Calculated properties

mBEEF predicts that Co1 Ir1 Zr1 [Imma, #74] has a computed E_g of 0.00 eV. HSEsol+SOC predicts that an atomically thin sheet of silver(II) hexafluoroantimonate [P-1, #2] (2-layer stack) has a computed E_g of 0.00 eV. optB88-vdW gives a film with its surfaces parallel to the (0001) planes of Cu2 Ir1 Mg4 (thickness t ≈ 14 Å (ordered-cell indices), Cd substitution at the outermost Mg sites) a computed E_g of 0.00 eV. HSE06 hybrid DFT predicts that a (11-20) film of KPtF6 (about 7 Å thick, with H for the outermost F) has a computed E_g of 0.00 eV. r2SCAN meta-GGA predicts that the Ge2 Si2 Ti5 W1 (100) surface [Cmmm, #65] (7.1 Å thick layer) has a computed E_g of 0.00 eV. HSE06 hybrid DFT predicts that the (11-20) surface of BaSnO3 [R-3] (5.7 Å film) has a computed E_g of 4.01 eV. In the lab, bulk BaSnO3 (perovskite, Pm-3m) shows a band gap of 3.1 eV. HSE06 hybrid DFT gives the Ga1 Mg2 (10-10) surface [R32, #155] (6.2 Å thick layer) a computed E_g of 0.00 eV. HSE06 hybrid DFT gives Ba2 O1 S1 [Pnnm, #58] a computed E_g of 3.15 eV.